Simulation summary

* N-for-O substitution in amorphous In-Zn oxide with 1 In to every 3 Zn, O site originally coordinated by two Zn (1.99, 2.02 Å) and two In (2.13, 2.30 Å), Fermi level at the CBM, relative to ½N2 and ½O2: r²SCAN (remark: a learned potential made the glass; not checked against measurements, and a related check on crystals missed; a single hole may be bound too weakly; one site in one model) formation energy in charge state 0 4.69 eV
* adsorbed MoCl2 on silicon-terminated MoSi2(10-11) (hexagonal polymorph): optB88-vdW//rev-vdW-DF2 (remark: the same calculation in rev-vdW-DF2 missed its lab check; a bond is so stretched that an adsorbate may be little more than its pieces; some starts fell apart, so it may be short-lived) formation energy with Mo(s), HCl(g) and H2(g) as reference states -2.12 eV
* MoH2(EtCp) adsorbed on Mo(110): optB88-vdW//rev-vdW-DF2 (remark: the same calculation in rev-vdW-DF2 missed its lab check) formation energy with Mo(s), CH4(g) and H2(g) as reference states 4.28 eV
* O adatom on Ru(10-15) precovered with 8.9 O atoms per nm², A = 1.35 nm²: r²SCAN+rVV10//rev-vdW-DF2 (remark: the same calculation in rev-vdW-DF2 missed its lab check on clean surfaces; the layer rearranges into a higher form than its reference, and a lower one may exist; the search may have missed a lower arrangement of the layer) ΔE_f [H2O(g)/H2(g) reference] 0.53 eV, change in adsorption energy relative to the clean surface (positive = weaker binding) 1.36 eV
* N-for-O substitution in amorphous In-Zn oxide with 2 In to every 1 Zn, where the host O had bonds of 1.90 Å to Zn and 2.05 and 2.08 Å to In, Fermi level at the bottom of the conduction band, with respect to 1/2 N2 and 1/2 O2: HSE06 (remark: a learned potential made the glass; not checked against measurements, and a related check on crystals missed; one site in one model; includes a lasting rearrangement of the glass) formation energy in charge state -1 3.87 eV
* BH2 on F-precovered Ir(111) (7.8 F/nm²), A = 1.03 nm²: rev-vdW-DF2 (remark: this method missed its lab check on clean surfaces) ΔE_f [BH3(g)/H2(g) reference] -2.27 eV, change in adsorption energy relative to the clean surface (positive = weaker binding) 0.01 eV
* Cl at an interstitial site in amorphous In-Zn oxide (In:Zn = 1:1 at. ratio), site that at charge -1 holds Cl as chloride bridging one In cation at 2.41 Å and two Zn cations at 2.61 and 2.80 Å, Fermi energy at the conduction band bottom, half of one Cl2 molecule as reference: HSE06 (remark: a learned potential made the glass; not checked against measurements; one site in one model) formation energy in charge state -1 -0.85 eV
* CH3N(CH2)CH2(ads) on Cu(111): RPBE//rev-vdW-DF2 (remark: the same calculation in rev-vdW-DF2 missed its lab check) E_form (ref. CH4(g), NH3(g), H2(g)) 5.04 eV
* SiFCH3 adsorbed on Ni/Si-terminated NiSi(111): r²SCAN+rVV10//rev-vdW-DF2 (remark: the same calculation in rev-vdW-DF2 missed its lab check) reaction energy of formation from gaseous CH4, SiH4, HF and H2 -1.94 eV
* an O vacancy near the interface of amorphous Al2O3 on amorphous InGa3Zn2O8, 6.3 Å into the amorphous InGa3Zn2O8 from interface 1, at a site bonded to 1 Ga + 2 In + 1 Zn, Fermi level at the VBM of amorphous InGa3Zn2O8, against O2 molecules: HSE06 (remark: one site in one model; not checked against measurements) defect formation energy in charge state 0 3.30 eV
* CH3C(CH)O on Si-terminated CoSi2(111): optB88-vdW//rev-vdW-DF2 (remark: the same calculation in rev-vdW-DF2 missed its lab check) E_form (ref. CH4(g), H2O(g), H2(g)) 2.16 eV
* Rh(acac)2 adsorbed on Rh(211), acac: acetylacetonate: RPBE//rev-vdW-DF2 (remark: the same calculation in rev-vdW-DF2 missed its lab check) formation energy taking Rh(s), CH4(g), H2O(g) and H2(g) as the reference states 12.62 eV
* O vacancy near the interface of HfO2 on SiO2 on Si(110), 4.8 Å into the amorphous HfO2 from interface 2, the first interface of SiO2 with HfO2, at a site bonded to 3 Hf, Fermi level at the VBM of Si, against O2 molecules: r²SCAN (remark: one site in one model; not converged with the cell's size; a lower structure may be missing; not checked against measurements) defect formation energy in charge state +2 4.87 eV
* Cl-for-O substitution in amorphous In-Zn oxide with 1 In to every 5 Zn, site: O, original neighbors: Zn 1.96 Å, Zn 1.98 Å, Zn 2.00 Å, In 2.23 Å, Fermi level: CBM, reference states: ½Cl2 and ½O2: HISS (remark: a learned potential made the glass; not checked against measurements; one site in one model) formation energy in charge state +1 1.75 eV
* atomic H adsorbed on Si-terminated C54-TiSi2(111) precovered with 8.8 Br per nm², A = 1.36 nm²: rev-vdW-DF2 (remark: this method missed its lab check on clean surfaces; the surface itself rearranges; the layer has a lower arrangement that the search missed; the search may have missed a lower arrangement of the layer; may include a further rebuilding of the surface; the layer is metastable) E_form (ref. H2(g)) -0.39 eV, change in adsorption energy relative to the clean surface (positive = weaker binding) -0.13 eV
* molecular N2 interstitial defect in amorphous GaZnO (Ga/Zn = 1/5), mean of sites neighboring voids, ε_F at the CBM, chemical potential set by N2 gas: DD-PBE0 (remark: a learned potential made the glass; not checked against measurements; without dispersion) formation energy in charge state 0 1.09 eV